Calculated properties

compound  functional  total energy change from the initial state [eV]
Si: silicon with 2 N and 1 H added, in charge state +1, structure 4fda42  Ours   (PBEsol)  0.86